crystal; space group; method; magnetic moment per atom [μB per atom]
Sc4Bi3Se; Cmmm; r2SCAN+rVV10; 0.0
TaW; Pm-3m; DFT (r2SCAN); 0.0
ScAlTe3; Ama2; r2SCAN+rVV10; 0.0
orthorhombic gallium sesquiselenide; -; r2SCAN+rVV10; 0.0
LaNiSi₂; Cmcm, #63; DFT (r2SCAN); 0.0
YGe3; Cmcm; DFT (PBEsol); 0.0
NiP3; Im-3; DFT (r2SCAN); 0.0
CuAu-I-type platinum manganese; -; DFT (r2SCAN); 0.0
Co₃GaSn₅; C2/m, #12; DFT (r2SCAN); 0.1
PbZrO₄; Cmmm, #65; DFT (r2SCAN); 0.0
Pt2Te3; R-3m; optB86b-vdW; 0.0
Ti₂Ni; I4/mmm, #139; DFT (r2SCAN); 0.0